Al<sub>4</sub>CoTa<sub>2</sub> in Cm, no. 8
functional: LDA
density of states within about 0.2 eV of the Fermi energy: 0.584 states/eV per atom
spin polarisation in the vicinity of the Fermi level: -5.62 %
highest spin magnetic moment among all atomic sites: 0.252 μ_B

Sc2AsTe in R-3m, +3% uniaxial strain along [11-20], other dimensions held
functional: r²SCAN
density of states within about 0.2 eV of the Fermi energy: 0.498 states/eV per atom
average electron speed at the Fermi level: 4.383 10⁵ m/s
strain energy E<sub>s</sub>: 8.921 meV per atom
uniaxial stress (tension positive): 3.971 GPa

Nb<sub>2</sub>LaNaO<sub>6</sub> in P4/mmm, no. 123
functional: AM05
density of states within about 0.2 eV of the Fermi energy: 0.285 states/eV per atom

Ga<sub>2</sub>PdLa in Cmcm, no. 63
functional: GGA-PBEsol
density of states within about 0.2 eV of the Fermi energy: 0.707 states/eV per atom

Ge<sub>3</sub>Si<sub>4</sub>C<sub>3</sub> in R3m, no. 160, under 1.5 GPa pressure
functional: TM
density of states within about 0.2 eV of the Fermi energy: 0.156 states/eV per atom

Ag8Ni in I4/mmm, +1.5% biaxial strain in the (001) plane
functional: MVS
density of states within about 0.2 eV of the Fermi energy: 0.319 states/eV per atom

Pt<sub>4</sub>S in P-42<sub>1</sub>c, no. 114, under 10 GPa pressure
functional: GGA-PBEsol
density of states within about 0.2 eV of the Fermi energy: 0.477 states/eV per atom

Ta<sub>2</sub>B in I4/mcm, no. 140
functional: GGA-PBEsol
density of states within about 0.2 eV of the Fermi energy: 0.472 states/eV per atom

LiO3 in Imm2, +3.6% shear strain between [010] and [100]
functional: vdW-DF-cx
density of states within about 0.2 eV of the Fermi energy: 0.200 states/eV per atom
average electron speed at the Fermi level: 3.360 10⁵ m/s
strain energy E<sub>s</sub>: 1.183 meV per atom
shear stress component: 1.111 GPa

Sc5Pb4 in C2/m
functional: rVV10
density of states within about 0.2 eV of the Fermi energy: 0.780 states/eV per atom

tetragonal rutile VO<sub>2</sub>, strained +3.6% in shear between [110] and [001]
functional: LDA
density of states within about 0.2 eV of the Fermi energy: 0.575 states/eV per atom
spin polarisation in the vicinity of the Fermi level: 72.98 %
highest spin magnetic moment among all atomic sites: 0.949 μ_B

InPtTi<sub>6</sub> in Pm-3, no. 200, under 1.5 GPa pressure
functional: HISS
density of states within about 0.2 eV of the Fermi energy: 0.561 states/eV per atom

ScRhInAl4 in P4/mmm
functional: MS0
density of states within about 0.2 eV of the Fermi energy: 0.278 states/eV per atom

Cd<sub>4</sub>CuPd<sub>5</sub> in P4/mmm, no. 123, ε_[110] = +3%, uniaxial
functional: GGA-PBEsol
density of states within about 0.2 eV of the Fermi energy: 0.293 states/eV per atom
strain energy E<sub>s</sub>: 4.706 meV per atom
uniaxial stress (tension positive): 3.314 GPa

ordered V<sub>3</sub>Al<sub>0.5</sub>Ga<sub>0.5</sub> in Amm2, no. 38
functional: r²SCAN
density of states within about 0.2 eV of the Fermi energy: 0.652 states/eV per atom

MnPdAuFe in I-4m2, no. 119
functional: GGA-PBEsol
density of states within about 0.2 eV of the Fermi energy: 0.915 states/eV per atom
average electron speed at the Fermi level: 2.234 10⁵ m/s
spin polarisation in the vicinity of the Fermi level: 57.17 %
highest spin magnetic moment among all atomic sites: 3.578 μ_B